First-principles data

| Compound | Symmetry | Method | Remark | Result |
|---|---|---|---|---|
| Al2La6GeS14 | P3 | r²SCAN | - | DOS effective mass md* of the conduction band 5.3 m_e; effective density of states in the conduction band at 300 K 3e+20 cm^-3; energy difference between the first and second conduction bands 0.15 eV; effective mass of a hole (m*h) 0.91 m_e; density of states effective mass of holes 1.1 m_e; effective valence band density of states (300 K) 2.9e+19 cm^-3 |
| K4P21I | Cmcm | r2SCAN+rVV10 | - | energy above the convex hull 0.0 meV/atom; cohesive energy 3.42 eV per atom; density 2.29 g/cc; ΔEf with SOC -0.354 eV per atom |
| V4O3F9 | P1 | r2SCAN+U | - | elastic stiffness constant C45 -2.5 GPa; elastic stiffness constant C46 -3.7 GPa; elastic stiffness constant C56 -22.7 GPa |
| InPo | R3m | r2SCAN+rVV10 | - | atomic volume 38 Å3/atom |
| MgSr5 | C2/m | r²SCAN | - | NN Sr–Mg separation 3.58 Å; smallest strontium–strontium separation d_min 4.05 Å |
| Mo6ZrRb8O24 | C2/m | r2SCAN shifted to the HSE06 gap | - | refractive index n at 49° from [100] (λ = 589 nm) 1.84; refractive index along the b axis at 589 nm 1.85; n (λ = 589 nm, E at 31° to c) 1.88 |
| IrAg2LiF8 | P2/m | HSE06 | - | calculated direct gap Eg^dir 0.67 eV |
| La3Cu2Zn2Si4 | Immm | r²SCAN | - | atomic volume 20 Å3/atom |
| Rb2ZrF6 (rubidium hexafluorozirconate) | P-3m1 | r²SCAN | - | compression modulus 28 GPa |
| PtSi3P2 | P1 | r²SCAN | - | energy separation between the two highest valence bands 0.22 eV |
| CdNaF4 | P2_1/c | r²SCAN | - | VB1–VB2 splitting in the spin channel of the VBM 0.00 eV; magnitude of the VBM offset between spin channels 0.04 eV |
| SnMn5O8 | P1 | r2SCAN+U | - | mean net atomic charge of Mn from Bader analysis 1.64 e; mean net atomic charge of Sn from Bader analysis 2.37 e; mean net atomic charge of O from Bader analysis -1.32 e |
| VMnMgF6 | P4_2nm | r2SCAN+U | - | shear modulus of elasticity 36.0 GPa; Young modulus 96.6 GPa; Poisson ratio (ν) 0.34; density 3.71 g/cc; bulk modulus B 102 GPa; universal elastic anisotropy (AU) 2.5 |
| Cs6AgBr5 | C2/m | r2SCAN+rVV10 | - | energy above the convex hull 78 meV/atom; cohesive energy 2.91 eV per atom; density 3.78 g/cc |
| TiNi | I4/mmm | r²SCAN | - | number of electrons in occupied 3d states per Ti atom 3.0; Ti 3d-band center vs. EF (occupied states) -2.16 eV; number of electrons in occupied 3d states per Ni atom 8.8; Ni 3d-band center vs. EF (occupied states) -2.45 eV |
| ScTeSe | Cmcm | r2SCAN+rVV10 | - | elastic stiffness constant C11 83.6 GPa; elastic stiffness constant C12 30.5 GPa; elastic stiffness constant C13 25.1 GPa; elastic stiffness constant C22 81.1 GPa; elastic stiffness constant C23 20.1 GPa; elastic stiffness constant C33 134 GPa |
| NiMoCaP2 | I-4m2 | r²SCAN | - | compression modulus 80 GPa |
| Mg3PtAl3Ge2 | P-62m | r²SCAN | - | imaginary part of the interband dielectric function at 3 eV 27; imaginary part of the interband dielectric function at 5 eV 7.7 |
| Cu2Ba2P2Te2O13 | C2/c | r²SCAN | - | electron effective mass at 3° from the c axis 1.1 m_e; electron effective mass m* along a direction tilted 3° from the reciprocal axis a* 9.4 m_e; electron effective mass along b 32 m_e |
| GaLa2Sb | Cmcm | r2SCAN+rVV10 | metallic, and in good metals electrons carry most of the heat | bulk-to-shear modulus ratio 1.84; longitudinal acoustic velocity 3.82 km/s; transverse wave speed cT 2.15 km/s; average sound velocity 2.39 km/s; TD 224 K; amorphous limit of the lattice thermal conductivity 0.45 W m⁻¹ K⁻¹ |
| Sc2Rh5Ir | Pbam | r²SCAN | - | calculated electronic band gap Eg with SOC included 0.00 eV |
| NbVW | P4/nmm | r²SCAN | - | volume-specific absorption cross-section σ_abs/V of a small sphere in H₂O (400–700 nm) 11 μm²/μm³; volume-specific absorption cross-section σ_abs/V of a small sphere in H₂O (700–1350 nm) 4.2 μm²/μm³ |
| Ga3Au4MgLa2 | P-4m2 | r²SCAN | - | number of electrons in occupied 5d states per La atom 2.1; La 5d-band center vs. EF (occupied states) -2.31 eV; number of electrons in occupied 4f states per La atom 0.2; La 4f-band center vs. EF (occupied states) -1.86 eV; number of electrons in occupied 5d states per Au atom 9.6; Au 5d-band center vs. EF (occupied states) -5.07 eV |
| MnScGe2 | Pbam | r²SCAN | - | atomic volume 17 Å3/atom |
| Ti2CoS4 | Fd-3m | r²SCAN | - | wavelength at the reflectance minimum 560 nm; reflectance at the dip 27 % |
| CaSiF6 (calcium fluorosilicate) | R-3 | HSE06 | - | calculated direct gap Eg^dir 10.20 eV; calculated electronic band gap Eg with SOC included 10.15 eV |
| Ti3Nb2Mn | P21/m | r²SCAN | - | ρ × λ (worst axis) 14.8 ×10⁻¹⁶ Ω m²; spin polarization of the current 10 % |
| GaCuPtBa | R3m | r²SCAN | - | density of states at the Fermi level 0.55 per eV per atom |
| GaLiNa2Sb2 | Ibam | HSE06 | - | calculated direct gap Eg^dir 0.54 eV; calculated electronic band gap Eg with SOC included 0.00 eV |
| ZrPdLi4O6 | C2 | r²SCAN | - | mean net atomic charge of Li from Bader analysis 0.90 e; mean net atomic charge of Pd from Bader analysis 1.38 e; mean net atomic charge of Zr from Bader analysis 2.61 e; mean net atomic charge of O from Bader analysis -1.27 e |
| Mo4InSe8 | F-43m | r²SCAN | - | net magnetization 0.1 μB per atom |
| Ca2LaPd4Ga2 | C2/m | r²SCAN | - | reflectivity at 450 nm 44 %; reflectivity at 550 nm 47 %; reflectivity at 633 nm 58 %; reflectivity at 650 nm 60 % |